DFT results

r2SCAN meta-GGA run on orthorhombic Sr7Sn3O2 [Cmmm] finished: (ρλ)_max (worst transport axis) = 123 ×10⁻¹⁶ Ω m²
r2SCAN meta-GGA run on orthorhombic GdNi2Hg [Pmma] finished: (ρλ)_max (worst transport axis) = 18.3 ×10⁻¹⁶ Ω m²
r2SCAN meta-GGA run on BaNiCuSi [P-6m2] finished: (ρλ)_max (worst transport axis) = 82.6 ×10⁻¹⁶ Ω m²
r2SCAN meta-GGA run on tetragonal V4Mn5Fe [P4/mmm] finished: (ρλ)_max (worst transport axis) = 35.6 ×10⁻¹⁶ Ω m², spin polarization P of the electric current = 16 %
r2SCAN meta-GGA run on orthorhombic BaPd4As2 [Cmmm] finished: (ρλ)_max (worst transport axis) = 21.8 ×10⁻¹⁶ Ω m²
r2SCAN meta-GGA run on FeCo4Pt3 [Immm] finished: (ρλ)_max (worst transport axis) = 17.0 ×10⁻¹⁶ Ω m², spin polarization P of the electric current = 51 %
r2SCAN meta-GGA run on delta-AuSn [P63/mmc] finished: (ρλ)_max (worst transport axis) = 13.4 ×10⁻¹⁶ Ω m²
r2SCAN meta-GGA run on orthorhombic La2Ag2Au3 [Cmcm] finished: (ρλ)_max (worst transport axis) = 25.7 ×10⁻¹⁶ Ω m²
r2SCAN+rVV10 run on monoclinic Na2MnScTe4 [P2/m] finished: (ρλ)_max (worst transport axis) = 168 ×10⁻¹⁶ Ω m², spin polarization P of the electric current = 93 %
r2SCAN meta-GGA run on monoclinic La2Mn2C3 [C2/m] finished: (ρλ)_max (worst transport axis) = 42.5 ×10⁻¹⁶ Ω m²
r2SCAN meta-GGA run on Zr2IrPd [Amm2] finished: (ρλ)_max (worst transport axis) = 16.4 ×10⁻¹⁶ Ω m²
r2SCAN meta-GGA run on rhombohedral La6RuIr2Pd [R3] finished: (ρλ)_max (worst transport axis) = 38.5 ×10⁻¹⁶ Ω m²